Calculated properties

formula, space group, case, functional, remark, defect formation energy [eV]
tetragonal copper oxide CuO, P42/mmc, "V_{Cu}^0, Cu-rich case, periodic cell with 32 atoms", DFT-PBEsol, -, 1.41
rhombohedral ordered AlAs0.5Sb0.5, R3m, "V_{As}^0, pure-element reservoirs, 28-atom supercell", PBE+D3, doubtful: it includes the strain energy of another functional's geometry, 3.97
orthorhombic Hf-Zr-Sn compound Hf4Zr3Sn, Pmm2, "V_{Zr}^0 (site 3 of 3), pure-element reservoirs, 32-atom supercell", MACE-MPA-0 (machine-learned potential), -, 1.81
triclinic BiSbAs2O10, P-1, "Sb_{As}^0, pure-element reservoirs, 28-atom supercell", SevenNet-l3i5 (machine-learned potential), -, 0.45
tetragonal Ga2AlPAs2, I-4m2, "Al_{P}^0, (001) biaxial strain ε = +2% (indexed on the ordered crystal's axes), 30 atoms per cell, elemental reference states", RPBE, doubtful: it includes the strain energy of another functional's geometry, 2.60
orthorhombic Y-Cu-Al compound YCu4Al8, Immm, "V_{Cu}^0, pure-element reservoirs, 26-atom supercell", PET-OMAD-S (machine-learned potential), -, 1.02
In2Ga2SSe3, P3m1, "neutral Se vacancy (site 2 of 3), under +1% of biaxial strain in the (0001) plane (on the ordered crystal's own axes), 32-atom cell, from the pure elements", SevenNet-0+D3(BJ) (machine-learned potential), -, 2.34
orthorhombic cadmium zinc sulfide Cd2ZnS3, Imm2, "V_{Cd}^0, pure-element reservoirs, 30-atom supercell", DFT-r2SCAN, -, 4.48
beta-WP2, -, "V_{P}^0 (4-fold site), P-rich case, periodic cell with 36 atoms", WC, doubtful: it includes the strain energy of another functional's geometry, 3.59
monoclinic Zn3SiGe2N6, C2/m, "V_{Zn}^0 (site 1 of 2), pure-element reservoirs, 36-atom supercell", DFT (LDA), doubtful: it includes the strain energy of another functional's geometry, 2.20
Al2S3, Cc, "neutral S vacancy (site 1 of 3), 30-atom cell, S-rich", r2SCAN+D3(BJ)-ATM, doubtful: it includes the strain energy of another functional's geometry, 3.39
Ga2AlAsSb2, Imm2, "neutral As-on-Ga antisite (next to 4 Sb), 30-atom cell, from the pure elements", DFT-PBE, -, 1.39